When Li₈O₆Sn [P6₃cm] is calculated with MACE-MPA-0 (machine-learned potential), the ΔE_f is -1.9 eV/atom.
When Li₂MnO₈V₃ [R3m] is calculated with RPBE (remark: doubtful: it includes the strain energy of another functional's geometry), the ΔE_f is -2.0 eV/atom.
We ran GGA-PBEsol on AgHfSi₂ [P4/nmm] and found that its ΔE_f is -0.4 eV/atom.
We ran PBE+D3(BJ) on W2MoNbS8 [P-6m2] and found that its ΔE_f is -1.0 eV/atom.
We ran GGA-PBEsol on GaAl3O6 [R-3] and found that its ΔE_f is -2.7 eV/atom.
When C₃SiTaTi₇ [Cm] is calculated with GGA-PBE, the ΔE_f is -0.4 eV/atom.
We ran GGA-PBEsol on GeHfN₄Sn₂ [Cm] (remark: doubtful) and found that its ΔE_f is -0.4 eV/atom.
When NaLiTaNbO6 [R3] is calculated with LDA (remark: doubtful: it includes the strain energy of another functional's geometry), the ΔE_f is -2.9 eV/atom.
When Cr2CoGa [Fm-3m] is calculated with PET-OMat-S (machine-learned potential), the ΔE_f is 0.1 eV/atom.
We ran GGA-PBE on CuZr [Cm] (remark: doubtful: it includes the strain energy of another functional's geometry) and found that its ΔE_f is -0.1 eV/atom.
We ran GGA-PBE on Al₆Ir [I4/mmm] and found that its ΔE_f is -0.3 eV/atom.
We ran PBE+D3(BJ) on NbPt₃Se₈ [P2/m] and found that its ΔE_f is -0.4 eV/atom.
We ran r²SCAN on F₂I₂PbSn [P4mm] and found that its ΔE_f is -1.6 eV/atom.
When CdSeSnTe [P4/nmm] is calculated with r²SCAN (remark: doubtful: it includes the strain energy of another functional's geometry), the ΔE_f is -0.4 eV/atom.
When Cu₇Mo₃Ti₃ [R3m] is calculated with r2SCAN+rVV10, the ΔE_f is 0.1 eV/atom.
When Ba₃GeSe₄ [P4/mmm] is calculated with GGA-PBEsol, the ΔE_f is -1.5 eV/atom.
When Ge₄PbSi₇ [Cm] is calculated with r2SCAN+rVV10+SOC (remark: doubtful: it includes the strain energy of another functional's geometry), the ΔE_f is 0.1 eV/atom.
We ran vdW-DF-cx on Li₂Se₂Tl [I4/mmm] and found that its ΔE_f is -0.8 eV/atom.
We ran rev-vdW-DF2 on GeHfSiZr [Pm] and found that its ΔE_f is -0.8 eV/atom.
We ran LAK on Ge5SiN8 [I-4] (remark: doubtful: it includes the strain energy of another functional's geometry) and found that its ΔE_f is -0.3 eV/atom.
When Mo3Mn3Pt2 [P-6m2] is calculated with WC (remark: doubtful: it includes the strain energy of another functional's geometry), the ΔE_f is -0.1 eV/atom.
We ran SCAN on Sn3Sb4 [P63/m] (remark: doubtful: it includes the strain energy of another functional's geometry) and found that its ΔE_f is 0.2 eV/atom.
When Ga₂N₃Sc [P3m1] is calculated with GGA-PBEsol, the ΔE_f is -0.9 eV/atom.
When NiPtSi [Pm] is calculated with MACE-MPA-0 (machine-learned potential), the ΔE_f is -0.6 eV/atom.